{"compound": "c-Si", "system": "carbon–fluorine complex (C_Si–Fᵢ), charge +1, C1 but nearly Cs symmetry, local vibrational mode: the 2nd highest of 4", "method": "PBEsol at r2SCAN's lattice", "ω_harm (64-site cell, 1 k-point) [cm⁻¹]": 618}
{"compound": "β-Si3N4(0001) with 6.0 Si-H and 6.0 NH per nm²", "system": "band of the Si-H stretch of SiH bonded to three N (9 modes per cell), 1.5 nm² cell", "method": "GGA-PBEsol", "remark": "such values missed their lab check in r2SCAN+rVV10", "intensity-weighted band centre (harmonic) [cm⁻¹]": 2146}
{"compound": "amorphous SiO₂ slab bearing 4.1 OH per square nanometer of surface", "system": "band of the antisymmetric Si-Cl stretch of Cl bonded to Si (mixed with the skeletal bend at Si bonded to C, two Cl and O; one mode per cell) at the reacting site after the step O-H* + Si(nPr)Cl3 → O-Si(nPr)Cl2* + HCl, supercell cross-section 1.5 nm²", "method": "r2SCAN+rVV10", "remark": "such values missed their lab check in r2SCAN+rVV10; one small patch, and a learned potential made the glass; the product may have lower forms", "harmonic frequency [cm⁻¹]": 563, "harmonic vibrational frequency upon H-to-D isotopic substitution [cm⁻¹]": 561}
{"compound": "gaseous PtCl2⁻", "system": "doublet, anion of: platinum dichloride", "method": "ωB97X-D3(BJ)", "harmonic frequency ω_1 (of 4 modes, lowest first) [cm⁻¹]": 68, "harmonic frequency ω_2 (of 4 modes, lowest first) [cm⁻¹]": 89, "harmonic frequency ω_3 (of 4 modes, lowest first) [cm⁻¹]": 330, "harmonic frequency ω_4 (of 4 modes, lowest first) [cm⁻¹]": 345}
{"compound": "4H-CSi", "space_group": "P6₃mc", "system": "chlorine–silicon complex (Cl_C–Si_C), 4H polytype, charge +1, Cs symmetry, local vibrational mode: the 3rd highest of 3, mainly a stretch of Si-Si, in a phonon gap", "method": "HSE06 at r2SCAN's lattice", "remark": "its lab check passed, but had no case like this; the structure may be metastable in r2SCAN", "harmonic vibrational frequency [cm⁻¹]": 642}
{"compound": "hydroxylated α-Al₂O₃(0001) (15.3 bridging OH/nm²)", "system": "band of the bend of OH bonded to two Al (the 3rd highest in wavenumber of 3 such; one mode per cell) at the reacting site before the step O-H* + SiMe3(NMe2) → O-SiMe3* + HNMe2, supercell cross-section 1.4 nm²", "method": "r2SCAN+rVV10", "remark": "such values missed their lab check in r2SCAN+rVV10; less sure, as it couples to atoms that were held", "harmonic frequency [cm⁻¹]": 761, "harmonic vibrational frequency upon H-to-D isotopic substitution [cm⁻¹]": 606}
{"compound": "monoclinic HfO₂", "space_group": "P2₁/c", "system": "hydrogen–oxygen complex (Hᵢ–Oᵢ), charge +1, at a 3-fold site of O, C1 symmetry, local vibrational mode: the 2nd highest of 4, a bend or wag of H across its bond to O", "method": "HSE06 at r2SCAN's lattice", "harmonic vibrational frequency [cm⁻¹]": 946}
{"compound": "wurtzite GaN", "space_group": "P63mc", "system": "Li on Ga's site, charge 0, Cs but nearly C3v symmetry, local vibrational mode: the highest of 5, mainly a stretch of N-Li, in a phonon gap", "method": "PBEsol at r2SCAN's lattice", "remark": "its lab check passed, but had no case like this", "harmonic vibrational frequency [cm⁻¹]": 461}
{"compound": "OH/H₂O-terminated AlN(0001) (3:1 ratio, all surface Al atoms capped)", "system": "band of the O-H stretch of weakly hydrogen-bonded OH bonded to Al (the higher in wavenumber of 2 such; one mode per cell), supercell cross-section 1.0 nm²", "method": "GGA-PBEsol", "remark": "the slab has an unscreened polarization field", "harmonic frequency [cm⁻¹]": 3693}
{"compound": "gaseous RuHCl2⁺", "system": "triplet, cation of: dichlorohydridoruthenium", "method": "ωB97X-D3(BJ)", "harmonic frequency ω_1 (of 6 modes, lowest first) [cm⁻¹]": 109, "harmonic frequency ω_2 (of 6 modes, lowest first) [cm⁻¹]": 420, "harmonic frequency ω_3 (of 6 modes, lowest first) [cm⁻¹]": 494, "harmonic frequency ω_4 (of 6 modes, lowest first) [cm⁻¹]": 496, "harmonic frequency ω_5 (of 6 modes, lowest first) [cm⁻¹]": 641, "harmonic frequency ω_6 (of 6 modes, lowest first) [cm⁻¹]": 2273}